{"compound": "rutile RuO2(100) slab", "system": "11.2 Å thick film", "method": "GGA-PBEsol", "DOS near EF (about ±0.2 eV) [states/eV per atom]": 0.586}